Computed values

| compound | symmetry | system | functional | magnetization M [μB per atom] |
|---|---|---|---|---|
| ScCo4Zn | F-43m | +4.5% uniaxial strain along [111] | DFT (r2SCAN) | 0.97 |